Calculated properties

[HSE06] alpha-Al2O3, defect pair of an oxygen vacancy and substitutional hafnium on the aluminum site, charge -1, spin 1, about C1 symmetry, nucleus: O with 4 Al at 1.85 to 2.08 Å, 3.24 Å from the atom with the most spin (remark: the ground state is unsure): spin-up minus spin-down p occupation in the atom's PAW sphere = 0.026 electrons
[HSE06] m-ZrO2, defect pair of substitutional titanium on the zirconium site and substitutional nitrogen on the oxygen site, charge +2, spin 1/2, on the O site with 3 Zr at a mean 2.09 Å, about C1 symmetry, nucleus: O with 3 Zr at 2.05 to 2.14 Å, 2.83 Å from the atom with the most spin: spin-up minus spin-down p occupation in the atom's PAW sphere = 0.012 electrons
[HSE06] wurtzite AlN [P6_3mc, #186], defect pair of an interstitial hydrogen atom and substitutional lithium on the aluminum site, charge +1, spin 1, about Cs symmetry, nucleus: Li with 4 N at 1.90 to 2.16 Å, 1 H at 1.91 Å and 3 Al at 2.50 to 2.54 Å, part of the defect, 2.03 Å from the atom with the most spin (remark: the ground state is unsure): spin-up minus spin-down p occupation in the atom's PAW sphere = 0.012 electrons
[HSE06] monoclinic HfO2 [P21/c], Se on O's site, charge +1, spin 1/2, on the O site with 3 Hf at a mean 2.08 Å, about C1 symmetry, nucleus: O with 4 Hf at 2.17 to 2.27 Å, 2.81 Å from the atom with the most spin (remark: this charge is never the stable one): spin-up minus spin-down p occupation in the atom's PAW sphere = 0.047 electrons